Computed values

a (010)-oriented monoclinic GaAl$_3$N$_2$P$_2$ surface [Cm, monoclinic] (film thickness 8.6 Å) was studied in MS-PBEl, where its electron affinity equals 3.5 eV.
Within hybrid DFT (HSE06), a (100)-oriented orthorhombic In$_3$PAs$_2$ surface [Imm2, orthorhombic] (film thickness 8.5 Å) is found to have an electron affinity of 3.7 eV.
Within vdW-DF, a nanosheet of monoclinic ZrSSe [P2/m, monoclinic] (N = 3 layers) is found to have an electron affinity of 5.3 eV.
a (110)-oriented chalcopyrite cadmium silicon phosphide surface (film thickness 6.0 Å) was studied in DFT (r2SCAN), where its electron affinity equals 4.7 eV.
a (010)-oriented brookite titanium dioxide surface [Pbca, orthorhombic] (film thickness 4.6 Å) was studied in BLYP, where its electron affinity equals 4.4 eV. When TiO2 (rutile, P42/mnm) is measured, the electron affinity is 4 eV (single crystal, derived from Au barrier height, assuming effective mass 9 m0, Au Schottky barrier).
Within SOGGA, a (110)-oriented cubic NaSrAs surface [F$\bar{4}$3m, cubic] (film thickness 12.6 Å) is found to have an electron affinity of 2.7 eV.
a (10$\bar{1}$0)-oriented trigonal ZnBi$_2$O$_6$ surface [P$\bar{3}$1m, trigonal] (film thickness 9.5 Å) was studied in DFT-PBEsol, where its electron affinity equals 6.6 eV.
A nanosheet of rhombohedral Sb$_2$S$_2$Te [R3m, rhombohedral] (N = 2 layers) was studied in HISS (remark: doubtful), where its electron affinity equals 4.0 eV.
Within r2SCAN+rVV10, a (110)-oriented cubic CsInBr$_3$ surface [Fm$\bar{3}$m, cubic] (film thickness 12.1 Å) is found to have an electron affinity of 4.5 eV.
Within r2SCAN+D3(BJ), a sheet of ReTe2 [P-1] (2 layers) is found to have an electron affinity of 3.8 eV.
Within DFT (r2SCAN), a (11$\bar{2}$0)-oriented rhombohedral SnGe$_4$S$_3$Te$_2$ surface [R3m, rhombohedral] (film thickness 6.0 Å) is found to have an electron affinity of 4.1 eV.
a (010)-oriented monoclinic BaSI surface [C2/m, monoclinic] (film thickness 12.7 Å) was studied in DFT-PBEsol, where its electron affinity equals 3.0 eV.
Within DFT (LDA), a (11$\bar{2}$0)-oriented trigonal Hg$_2$ZnTe$_3$ surface [P3m1, trigonal] (film thickness 6.7 Å) is found to have an electron affinity of 4.3 eV.
Within hybrid DFT (HSE06), a (100)-oriented orthorhombic CdZnSSe surface [Pmn2$_1$, orthorhombic] (film thickness 14.2 Å) is found to have an electron affinity of 3.8 eV.
A neutral Pd-on-Se antisite ($\mathrm{Pd_{Se}}$) (3-fold site) in a sheet of Pd$_2$Se$_3$ (periodic cell with 20 atoms) was studied in HLE16, where its electron affinity equals 6.0 eV.
A nanosheet of monoclinic HfTe$_5$ (hafnium pentatelluride) [Cm, monoclinic] (N = 2 layers) was studied in rVV10 (remark: doubtful), where its electron affinity equals 4.7 eV.
Within DFT (r2SCAN), a (100)-oriented orthorhombic InGa$_4$Sb$_5$ surface [Imm2, orthorhombic] (film thickness 6.6 Å) is found to have an electron affinity of 4.5 eV.
Within MS1, a (100)-oriented tetragonal HgZn$_2$Te$_3$ surface [I$\bar{4}$m2, tetragonal] (film thickness 8.8 Å) is found to have an electron affinity of 3.8 eV.
a (101)-oriented tetragonal BaAl$_2$Te$_4$ surface [P4/nbm, tetragonal] (film thickness 13.1 Å) was studied in WC, where its electron affinity equals 3.3 eV.
a (010)-oriented orthorhombic Cd$_4$ZnS$_4$Se surface [Imm2, orthorhombic] (film thickness 8.1 Å) was studied in DFT-PBEsol, where its electron affinity equals 4.3 eV.
Within HISS, a 2D form of monoclinic HfTiSnS₆ [Cm] (3-layer) (remark: doubtful) is found to have an electron affinity of 5.6 eV.
A nanosheet of rhombohedral Bi$_2$Se$_2$Te [R3m, rhombohedral] (1-layer) was studied in DFT (LDA) (remark: doubtful), where its electron affinity equals 4.6 eV.
A (001)-oriented surface of monoclinic KNO$_2$ (potassium nitrite) [P2$_1$/c, monoclinic] (film thickness 13.4 Å) was studied in hybrid DFT (HSE06), where its electron affinity equals 1.7 eV.
Within DFT-PBEsol, a (010)-oriented monoclinic SrHOBr surface [C2/m, monoclinic] (film thickness 4.2 Å) is found to have an electron affinity of 1.7 eV.